Formula	Space group	Theory	Formation enthalpy [eV/atom]
Hf2CuAu2	I4/mmm	r2SCAN	-0.43
Ti2OsO6	P4_2/mnm	r2SCAN	-2.52